First-principles data

## orthorhombic Hf3Rh6ZnGa2 in Immm
vdW-DF-C09 results
remark: doubtful: it includes the strain energy of another functional's geometry
energy of mixing from HfRh2Zn and HfRh2Ga in the Fm-3m structure: -2.467 meV/atom